formula	system	method	remark	log10 of the uptake rate on Co(0001) over that on Si3N4 (150 °C)	log10 of the uptake rate on Co(0001) over that on Si3N4 (250 °C)	log10 of the uptake rate on Co(0001) over that on Si3N4 (350 °C)
bare Co(0001) versus amorphous Si3N4 with 4.3 NH2 and 4.3 NH per nm²	initial uptake of tris(acetylacetonato)ruthenium with no inhibitor, precursor at 10 Pa	transition-state theory on r2SCAN+rVV10 (no better than guessing on published processes)	this method missed its lab check on sticking probabilities; first steps on ideal surfaces, not a film's selectivity; one patch of a glass that a learned potential made; the slab has a lower form; this approach missed its lab check on selectivity; uptake on Co(0001) may be too high	14.2	13.0	12.1